Simulation summary

| crystal | case | theory | remark | segregation energy from substitutional solution in bulk rhodium (negative when the solute is bound) [eV] |
|---|---|---|---|---|
| silver solute at the Σ11[1-10](113) symmetrical tilt grain boundary in face-centered cubic rhodium | substituted for the most compressed Rh atom, one solute atom per 0.84 nm² of grain boundary | DFT-r2SCAN | this method missed its lab check | -0.02 |